compound & space group & system & method & DFT-RPBE adsorption energy E_ads of H [eV] \\
\hline
orthorhombic HfNTi₂ & C222₁, No. 20 & (131) surface, slab: large & RPBE & -1.267 \\